{"formula": "HfHCl3 + H2 → HfH2Cl2 + HCl (gas-phase protonolysis)", "xc": "ωB97X-D3(BJ)", "r(Hf–Cl) of the reacting bond in the first reactant [Å]": 2.32, "Mayer bond order of the first reactant's reacting hafnium–chlorine bond": 1.16, "q_Hirshfeld(Hf) in the first reactant [e]": 0.66, "length of the reacting H–H bond in the second reactant [Å]": 0.76, "H–H Mayer BO (reacting bond of reactant 2)": 1.00}